According to r²SCAN on HSE06 geometries, the N–Y complex (N_i–Y_Al) in 2H-AlN (charge +1, spin 1, about C1 symmetry, nucleus: N with 1 N at 1.25 Å, 2 Al at 1.88 to 1.95 Å and 1 Y at 2.39 Å, part of the defect, 1.25 Å from the atom with the most spin) has a ¹⁴N NQCC of 1.23 MHz and a site spin magnetisation (Voronoi-cell integration) of 0.673 electrons.
At the r²SCAN+rVV10 level, the reaction O-H* + (O)2Hf(NMe2)2* → (O)3Hf(NMe2)* + HNMe2 (later ligand exchange; following O-H* + Hf(NMe2)4 → O-Hf(NMe2)3* + HNMe2 and then O-H* + O-Hf(NMe2)3* → (O)2Hf(NMe2)2* + HNMe2; the grafted Hf is bonded to four O of the surface) on hydroxylated monoclinic HfO2(-111), with 2.3 terminal OH and 2.3 bridging OH per nm² (1.31 nm² cell) (remark: this method missed its lab check on barriers; may be largely strain; the path ends above the lowest product, and the step's own rise may be far lower) shows an overall activation energy, largest rise from any state to a later one, with desorption included of 1.98 eV.
At the r²SCAN+rVV10 level, the etch step (*Si)(*SiH)2Si• + HCl(g) → (*Si)(*SiH)2SiCl + H(g) (the dangling bond taking Cl from HCl) on (110) surface of silicon with every outermost atom terminated by a single hydrogen atom (1.25 nm² supercell) (remark: not checked against measurements) shows a reactant adsorption energy (negative if bound) of -0.22 eV and an E(separated products) − E(separated reactants) of 0.34 eV.
According to r²SCAN molecular dynamics, the recoil ejection of TiO from the surface of initially bare TiN(100), then modified (N replaced by 2 O: 5.6 per nm²) (kick along the outward normal to the group TiO as a whole with ligands that it shared with its neighbours, which has 3 Ti-N, 2 Ti-O and 1 O-Ti bonds to the surface and whose Ti lies 1.77 Å below the highest atom, 0.71 nm² cell at 0 K, one trajectory after a recoil of 13.95 eV) has a largest force drawing TiO back toward the surface of 4.96 eV/Å, a Δz of TiO at F_max of 1.06 Å, an emission angle θ with respect to the surface normal as the TiO comes clear of 18 deg, a translational kinetic energy of TiO parallel to the surface at the moment of escape of 0.25 eV, an E_kin (rot. + vib.) of the outgoing TiO as it escapes the surface of 1.11 eV and a substrate kinetic energy as TiO escapes from the surface of 1.24 eV.
According to r²SCAN+rVV10//rev-vdW-DF2, cleavage of Si3H8* into SiH3SiH2SiH2* + H* on a TaSi2(10-12) slab terminated by Si and pre-covered by 7.9 CH3O per nm² (1.53 nm² surface supercell) (remark: the same calculation in rev-vdW-DF2 missed its lab check on clean surfaces' barriers; the surface itself rearranges; the layer rearranges into a lower form than its reference; an adsorbed state may be short-lived; it may split as it lands; the layer has a lower arrangement that the search missed; counts from the reactant's rearranged layer; the top may be too high, as its layer is in a higher form than the reactant's; the search may have missed a lower arrangement of the layer; may include a further rebuilding of the surface; getting through the layer probably has a higher barrier) has an intrinsic activation energy of the surface step, from the adsorbed reactant of 0.98 eV.
According to LDA, wurtzite ZnS with 8.33% Ca on the cation sublattice (unstressed, one Zn44Ca4S48 SQS, uniform polarity inversion across the flat-layer hexagonal state) (remark: not checked against measurements) has an energy barrier for polarization reversal of 294.6 meV per formula unit, an end-point energy difference of the switching path (final minus initial) at fixed dopant arrangement of -0.3 meV per formula unit and a spontaneous polarisation along c, taken as half the switched charge of 62.5 μC/cm².
At the r2SCAN level, Fe diffusion via vacancies in TaN (space group #187) (occupying the Ta lattice site, associated with a missing Ta atom) (remark: not checked against measurements; activation energies built on it missed their lab check) shows a migration barrier within the (001) plane of 3.10 eV, an upper bound on the 3D migration barrier of 4.40 eV and a highest transition-state energy among the impurity hops, referenced to the ground-state impurity–vacancy complex of 1.85 eV.
According to B3LYP-D4/C-PCM with no outer waters, aqueous [Ga(C6H5N3)2(H2O)4]³⁺ (octahedral, singlet, ligand bound by 2 ring N, protonated at ring N ×2; ligand, in any protonation state: benzotriazole) has a harmonic frequency of the highest-energy normal mode of 3790 cm^-1.
At the HISS level, oxygen vacancy (V_O) in amorphous indium gallium magnesium oxide with In:Ga:Mg = 1:1:1 (site-averaged) (remark: a learned potential made the glass; not checked against measurements) shows a minimum activation energy for a single vacancy jump, charge state +2 of 0.68 eV.
According to r2SCAN, the O–Si complex (O_i–Si_Y) in cubic Y2O3 (space group #206) (ground-state configuration in each charge state) (remark: not checked against measurements) has a lowest principal value of the force dipole tensor at defect charge q = -1, Fermi level at the top of the valence band (positive when it dilates the crystal) of -4.1 eV, a P_2 (principal elastic dipole components ordered P_1 ≤ P_2 ≤ P_3, positive = expansive), q = -1, E_F = E_VBM of -1.2 eV and a largest principal value of the elastic dipole tensor in charge state -1 with the Fermi level at the VBM (positive for lattice expansion) of 15.4 eV.
According to harmonic transition-state theory on r²SCAN+rVV10//rev-vdW-DF2, the reaction Ti(N(CH3)2)3(Cp)* → Ti(N(CH3)2)2(Cp)* + N(CH3)2* on Si-terminated C54-TiSi2(111) precovered with 13.2 H per nm² (1.82 nm² surface supercell) (remark: the same calculation in rev-vdW-DF2 missed its lab check on clean surfaces' barriers; the surface itself rearranges; the layer rearranges into a lower form than its reference; counts from the reactant's rearranged layer; the top may be too high, as its layer is in a higher form than the reactant's; the search may have missed a lower arrangement of the layer; may include a further rebuilding of the surface; may be too fast, as any rise to the separated fragments isn't counted) has a lg(k_fwd/s⁻¹) at 200 °C of 1.2, a lg(k_fwd/s⁻¹) at 300 °C of 3.0 and a lg(k_fwd/s⁻¹) at 400 °C of 4.2.
At the LAK on r²SCAN geometries level, a Zn atom (bonded to 4 O at 1.91 to 2.05 Å) in amorphous Ga-Zn-O with Ga:Zn = 1:1 (pristine, quenched model 7) (remark: such values missed their lab check; a learned potential made the glass) shows a C_Q (e²qQ/h) of ⁶⁷Zn of 17.4 MHz.